{"formula": "Ca2GeO4", "sg": "Fddd", "xc": "WC", "conduction-band effective mass [m0]": 0.41}
{"formula": "ordered FeSi0.25Ge0.75", "sg": "Im-3m", "xc": "TPSS", "enthalpy of mixing ΔH_mix from the Pm-3m end members FeSi and FeGe [meV per atom]": 31.21}
{"formula": "ScNa3O3", "sg": "Pm-3m", "xc": "DFT (r2SCAN)", "remark": "doubtful", "hole effective mass (harmonic mean over directions) [m0]": 0.785}
{"formula": "Na3BiSe4", "sg": "I-42m", "xc": "DFT (r2SCAN)", "remark": "doubtful", "relative permittivity εr (electronic contribution, averaged over directions)": 4.700, "n∞ (orientational average)": 2.168}
{"formula": "Zn2Cd3Se2S2Te", "sg": "Imm2", "xc": "optPBE-vdW", "hole effective mass (harmonic mean over directions) [m0]": 0.558, "enthalpy of mixing ΔH_mix from the Imm2 end members Cd3Zn2Se4Te and Cd3Zn2S4Te [meV per atom]": -0.945}
{"formula": "ordered Ba0.5Ca0.5", "sg": "P63/mmc", "xc": "r²SCAN+SOC", "near-Fermi-level density of states (DOS, window half-width ≈ 0.2 eV) [states/eV per atom]": 1.212, "mean Fermi speed [10⁵ m/s]": 2.547}
{"formula": "Ti2BiNaO6", "sg": "Pmm2", "xc": "hybrid DFT (HSE06)", "density [g/cm³]": 5.504, "⟨dNN⟩ [Å]": 1.943, "a-axis lattice constant [Å]": 3.764, "cell length b [Å]": 7.574, "c-axis lattice parameter [Å]": 4.484, "Na-site bond length averaged over the 4 nearest neighbours [Å]": 2.488, "measured": "Na0.5Bi0.5TiO3 (alloy, rhombohedral perovskite, R3c): density 6.01 g/cm³ (ceramic, X-ray density, powder XRD Rietveld)"}
{"formula": "Al7As2Sb5", "sg": "R3m", "case": "uniaxial [11-20] strain of +2%", "xc": "hybrid DFT (HSE06)", "remark": "without LO-TO splitting", "highest-frequency Γ mode without LO–TO splitting [1/cm]": 368}
{"formula": "In7NAs6", "sg": "R3", "xc": "HISS", "theoretical Eg^dir [eV]": 0.449}
{"formula": "CuIr", "sg": "I41/amd", "xc": "rev-vdW-DF2", "lowest Γ-point phonon frequency excluding acoustic modes (imaginary reported as negative) [1/cm]": 127.1}
{"formula": "SnSrS3", "sg": "R-3c", "xc": "LDA (VWN)", "conduction-band effective mass [m0]": 0.50}
{"formula": "Zr3Te3SSe2", "sg": "Cm", "xc": "DFT (LDA)", "V/N [Å³ per atom]": 26.3}